At the r²SCAN+D3(BJ)-ATM level, the (110) CdCaBaAs$_{2}$ surface (Cmc2$_{1}$, No. 36) (film 8.6 angstroms in thickness) shows a surface energy of 0.99 J/m2. According to HSE06, the (100) surface of FeCo4Ni8 (C2/m) (3.9 Å film) (remark: doubtful: it includes the strain energy of another functional's geometry) has a surface energy of 2.00 J/m2.